revTPSS run on orthorhombic Ge4SSeTe2 (Cmmm, orthorhombic) finished: volume = 23.7 Å³/atom
N12 run on trigonal BaSrMgH6 (P3m1, trigonal) finished: calculated smallest direct gap = 3.010 eV
r²SCAN run on trigonal Li2MoF6 (P312, trigonal), -1.5% biaxial strain parallel to (0001) finished: largest spin moment on one atom = 1.704 μB, energy relative to the unstrained cell = -13.96 meV/atom, mean in-plane stress, positive in tension = -1.257 GPa
HSE run on Ba3ZrTi2O9 (Pmm2), at 6 GPa finished: calculated band gap = 3.63 eV
GGA-PBEsol run on orthorhombic Be2ZnSSe2 (Cmc2_1, orthorhombic) finished: hole mass (harmonic mean over directions) = 0.478 m_e
HSE run on hexagonal La5ZnPb3 (P6_3/mcm, hexagonal), +1.6% biaxial strain parallel to (0001) finished: calculated band gap = 0.00 eV
GGA-PBEsol run on tetragonal ZrPt5Ag2 (I4/mmm, tetragonal) finished: energy of formation = -0.51 eV/atom
GGA-PBEsol run on rhombohedral Tl3SO3F3 (R3, rhombohedral) finished: energy of formation = -1.39 eV/atom
rVV10 run on rhombohedral ZrSn2S6 (R-3, rhombohedral) finished: energy of formation = -0.82 eV/atom
PET-OMAD-S (machine-learned potential) run on ScGe2 (Cmcm) finished: volume = 17.7 Å³/atom
GLLB-SC run on monoclinic Rb4Te3Se (Pm, monoclinic) finished: hole mass (harmonic mean over directions) = 0.820 m_e
rVV10 run on orthorhombic C7Br9N (Fdd2, orthorhombic) (remark: doubtful) finished: mean electron mass = 3.59 m_e
WC run on hexagonal SrCu (P6_3/mmc, hexagonal) finished: density of states within about 0.2 eV of the Fermi level = 0.522 states/eV per atom
SCAN run on rhombohedral LiGaMn2O6 (R3, rhombohedral), ↑↓↑↓ spin stacking of (0001) planes finished: net moment = 0.00 μB/atom
r2SCAN+D3(BJ) run on HfZrV6Ge4 (Amm2), -1.2% biaxial strain in the (001) plane finished: calculated band gap = 0.00 eV
r2SCANh run on CS14 (R-3m), at 0.5 GPa finished: calculated band gap = 3.36 eV
r²SCAN run on orthorhombic SrCa2MoN4 (Pmn2_1, orthorhombic), 2 GPa (remark: doubtful) finished: hole mass (harmonic mean over directions) = 1.861 m_e
AM05 run on monoclinic La4AgAuSn4 (Cm, monoclinic) finished: density of states within about 0.2 eV of the Fermi level = 0.807 states/eV per atom
PET-OMat-S (machine-learned potential) run on Ti6AlGa2N3 (C2/c) finished: shear modulus (Hill average) = 81.51 GPa, Young's modulus (Hill average) = 204.4 GPa, highest zone-centre vibration of the computed cell = 598.8 cm⁻¹, energy relative to the C2/m order with 67% unlike pairs = 0.002 meV/atom, Poisson's ratio (Hill average) = 0.254, longitudinal speed of sound in a polycrystal = 6.912 km/s
GGA-PBEsol run on orthorhombic CdHg3MgSe5 (Imm2, orthorhombic), 4.5 GPa finished: volume = 26.2 Å³/atom
HSE12 run on orthorhombic Se (C222_1, orthorhombic) finished: calculated band gap = 1.88 eV; vs lab value: Se (gray, helical chains, P3121): band gap = 1.84 eV
PET-MAD-S 1.6 (machine-learned potential) run on TaIr3Mg2 (P4/mmm), at 5 GPa finished: elastic constant C44 = 109.6 GPa, Poisson's ratio (Hill average) = 0.371
r²SCAN run on monoclinic Be2Si2P3Bi (C2, monoclinic) finished: energy of formation = -0.19 eV/atom
HSE run on tetragonal AgZn2GaTe4 (I-42m, tetragonal) finished: calculated band gap = 1.64 eV